BaHgPH (space group P4/nmm)
functional: PBEsol+D3(BJ)
remark: doubtful: it includes the strain energy of another functional's geometry
heat of formation: -0.52 eV atom⁻¹

BaZn2Ge2 (space group I4/mmm)
functional: PET-OMat-S (machine-learned potential)
heat of formation: -0.38 eV atom⁻¹

GaAlB2N4 (space group Amm2), -1.6% biaxial strain in the (001) plane
functional: PBEsol+D3(BJ)
theoretical VBM–CBM gap: 2.83 eV

Sr6GeO8 (space group Fm-3m)
functional: DFT-r2SCAN
heat of formation: -2.73 eV atom⁻¹

Hf2NbCN2 (space group Imm2)
functional: DFT-PBEsol
electrical resistivity at 300 K: 26.1 μΩ·cm

Ag2Sc2S3Se (space group C2)
functional: DFT-r2SCAN
mean atomic volume: 25.0 Å^3/atom

LuCo4Ga (space group F-43m)
functional: DFT-PBEsol
mean atomic volume: 12.8 Å^3/atom

CaAl2Te4 (space group P4/nbm), +1% isotropic strain within the (001) plane
functional: DFT-r2SCAN
relative change in the (001) interplanar spacing: -0.363 %

Cd3ZnS3Te (space group Pm)
functional: r2SCAN+rVV10
mean atomic volume: 25.7 Å^3/atom

Li2YRhO4 (space group P2/m)
functional: TASK
remark: doubtful
electron band mass: 2.14 m₀

lithium thioindate (space group P-4m2)
functional: PET-OMat-S (machine-learned potential)
incompressibility: 39 GPa

AgHg2BSe4 (space group I-4), +1.6% isotropic strain within the (001) plane
functional: DFT (LDA)
mean atomic volume: 23.2 Å^3/atom

CaZnP (space group C2/m), under uniaxial strain of +3% in the [010] direction
functional: DFT-HSE06
theoretical Eg (direct): 1.208 eV
elastic strain energy: 4.444 meV per atom
uniaxial stress (tension positive): 2.123 GPa

MoInO4 (space group Cmmm)
functional: DFT-PBEsol
heat of formation: -1.77 eV atom⁻¹

CuCoP (space group P4/nmm)
functional: DFT-PBEsol
magnetic moment per atom: 0.04 μB per atom

AlBP2 (space group P3m1), +1.5% uniaxial strain along [1-100], other dimensions held
functional: PBE0-1/3
theoretical Eg (direct): 3.171 eV